Calculated properties

When MnRuSi2 (P21) is calculated with r2SCAN meta-GGA, the density is 6.94 g/cm³, the energy above competing phases is 33 meV/atom, the cohesive energy is 5.21 eV/atom and the states at Fermi level is 0.22 per eV per atom.
We ran r2SCAN meta-GGA on TiTaCr (Cmcm) and found that its density is 9.88 g/cm³, its energy above competing phases is 67 meV/atom, its cohesive energy is 5.31 eV/atom and its states at Fermi level is 0.72 per eV per atom.
When Cu2MgO4 (Fd-3m) is calculated with r2SCAN meta-GGA, the density is 5.01 g/cm³ and the cohesive energy is 4.25 eV/atom.
When Cu2Pd3Te4 (Fd-3m) is calculated with r2SCAN+rVV10, the density is 8.51 g/cm³, the energy above competing phases is 113 meV/atom, the cohesive energy is 3.68 eV/atom and the states at Fermi level is 0.65 per eV per atom.
When LaYTiO5 (P4/mmm) is calculated with r2SCAN meta-GGA, the density is 4.52 g/cm³, the energy above competing phases is 202 meV/atom and the cohesive energy is 6.88 eV/atom.
When Au2SnO4 (Amm2) is calculated with r2SCAN+rVV10, the density is 9.51 g/cm³, the energy above competing phases is 80 meV/atom and the cohesive energy is 4.05 eV/atom.
We ran r2SCAN meta-GGA on silver(II) fluoride (Pna21) and found that its density is 5.72 g/cm³, its energy above competing phases is 8 meV/atom and its cohesive energy is 2.85 eV/atom. As measured, AgF2 (Pbca) has a density of 5.942 g/cm³ (293 K).
We ran r2SCAN+U on stoiberite (Cu5V2O10) and found that its density is 4.88 g/cm³ and its energy above competing phases is 9 meV/atom. In experiments on Cu5V2O10 (P21/c), the density is 5 g/cm³ (stoiberite, synthetic, specific gravity).
We ran r2SCAN meta-GGA on Ba2Ge2Bi (P4/mbm) and found that its density is 6.43 g/cm³, its energy above competing phases is 128 meV/atom, its cohesive energy is 3.51 eV/atom and its states at Fermi level is 0.33 per eV per atom.
When RuAl2Sn4 (C2) is calculated with r2SCAN meta-GGA, the density is 5.73 g/cm³, the energy above competing phases is 24 meV/atom, the cohesive energy is 4.09 eV/atom and the states at Fermi level is 0.06 per eV per atom.
When ZnNi3O4 (I4/mmm) is calculated with r2SCAN+U, the density is 6.83 g/cm³ and the energy above competing phases is 28 meV/atom.
When Zr4TaB2 (Pmmn) is calculated with r2SCAN meta-GGA, the density is 7.88 g/cm³, the energy above competing phases is 62 meV/atom, the cohesive energy is 6.58 eV/atom and the states at Fermi level is 0.70 per eV per atom.
When La3MoAs5 (Pbam) is calculated with r2SCAN+rVV10, the density is 6.63 g/cm³, the energy above competing phases is 43 meV/atom, the cohesive energy is 5.06 eV/atom and the states at Fermi level is 0.15 per eV per atom.
When Sr2ZnGeS5 (Pca21) is calculated with r2SCAN meta-GGA, the density is 3.65 g/cm³, the energy above competing phases is 34 meV/atom and the cohesive energy is 4.09 eV/atom.
When Nb2SeS2 (P21/c) is calculated with r2SCAN+rVV10, the density is 5.85 g/cm³, the energy above competing phases is -14 meV/atom, the cohesive energy is 5.75 eV/atom and the states at Fermi level is 0.11 per eV per atom.
We ran r2SCAN+rVV10 on Cu2Ni3S4 (P321) (non-spin-polarized) and found that its density is 5.91 g/cm³, its cohesive energy is 4.22 eV/atom and its states at Fermi level is 0.537 per eV per atom.